Computed values

Within DD-RSH-CAM, interstitial Cr in CaF2 (Fm-3m) (remark: a lower state may be missing; this method missed its lab check on levels) is found to have a zero phonon line (electron capture at charge +3) of 7.30 eV, a relaxation energy (electron capture at charge +3) of 3.07 eV, a mean phonon energy (electron capture at charge +3) of 58 meV, a lower bound on the Huang Rhys factor (electron capture at charge +3) of 52.8, a classical barrier to nonradiative capture (electron capture at charge +3) of 1.46 eV and an emission peak if radiative (electron capture at charge +3) of 4.23 eV.

Within HSE06 hybrid DFT, the point defect Ba_B in Al7 B1 N8 (Cm) (ordered alloy) (remark: not converged with the cell's size; not checked against measurements) is found to have a zero phonon line (electron capture at charge 0) of 4.23 eV, a relaxation energy (electron capture at charge 0) of 0.87 eV, a mean phonon energy (electron capture at charge 0) of 78 meV, a lower bound on the Huang Rhys factor (electron capture at charge 0) of 11.2, a classical barrier to nonradiative capture (electron capture at charge 0) of 3.25 eV and an emission peak if radiative (electron capture at charge 0) of 3.36 eV.

The point defect Ag_i in ordered Mg0.5Zn0.5O (Pmc21) (ordered alloy) was studied in r2SCAN with HSE06 band edges (remark: a lower state may be missing; an unsure finite-size correction), where its zero phonon line (electron capture at charge +2) equals 3.25 eV, its relaxation energy (electron capture at charge +2) equals 0.84 eV and its emission width at 300 K (electron capture at charge +2) equals 0.55 eV.

The point defect Mn_Al in ordered Ga0.25Al0.75P (P-43m) (ordered alloy) was studied in HSE06 hybrid DFT (remark: this method missed its lab check on levels), where its zero phonon line (electron capture at charge 0) equals 1.79 eV, its relaxation energy (electron capture at charge 0) equals 0.23 eV, its mean phonon energy (electron capture at charge 0) equals 36 meV, its lower bound on the Huang Rhys factor (electron capture at charge 0) equals 6.4, its classical barrier to nonradiative capture (electron capture at charge 0) equals 2.63 eV and its emission peak if radiative (electron capture at charge 0) equals 1.56 eV.